Computed values

HSE06-D3(BJ)//r²SCAN+rVV10 predicts that the etch step (*N)2(*NH)SiBr + H2O(g) → (*N)2SiBr(OH)···*NH2 (H2O adding across the Si-N back bond (to *NH)) on β-Si3N4(0001) with NH2 and NH coverages of 6.0 and 6.0 nm⁻² (1.50 nm² surface cell) has a calculated Eg of the thin slab before reaction, surface states included of 4.42 eV, a highest occupied level of the slab relative to the vacuum level before reaction of -5.16 eV, a LUMO level of the slab before the etch step (E_vac = 0) of -0.74 eV and a calculated energy gap Eg of the thin slab with its surface states at the transition state of 4.36 eV.